DFT results

compound	system	functional	remark	result
Si–N bond-breaking reaction between H<sub>3</sub>PO<sub>4</sub> and Si(NH<sub>2</sub>)<sub>2</sub>(OH)-NHSiH<sub>3</sub> (silicon nitride in the cluster approximation) under aqueous conditions	4 further explicit waters, etchant at 1 mol/L, associative path	LC-ωPBE-D3(BJ)/SMD//B3LYP-D4	this method missed its lab check	G<sub>rel</sub> of the 4th intermediate (adduct, 25 °C, separated reactants as reference) -52.5 kJ/mol; Gibbs energy at 25 °C of transition state 5 (2 hydrogen transfers) with respect to the infinitely separated reactants -40.7 kJ/mol; ΔG for forming the fifth intermediate, an adduct, from the separate reactants at 25 °C -88.3 kJ/mol; Gibbs free energy of TS6 (Si-N bond cleavage) relative to the separated reactants at 25 °C -57.3 kJ/mol; Gibbs free energy change from the separated reactants to the product complex at 25 °C -105.2 kJ/mol
Si–Ge bond cleavage in SiF<sub>3</sub>-Ge(GeH<sub>3</sub>)<sub>3</sub> (a cluster model of SiGe) by OH⁻ in aqueous solution	3 further explicit waters, etchant at 1 mol/L, associative path	ωB97M-V/C-PCM//B3LYP-D4	this method missed its lab check	fourth-intermediate Gibbs energy measured from the separated reactants, with the bond broken and a new group on the center, 25 °C -60.7 kJ/mol; Gibbs free energy change from the separated reactants to the product complex at 25 °C -154.3 kJ/mol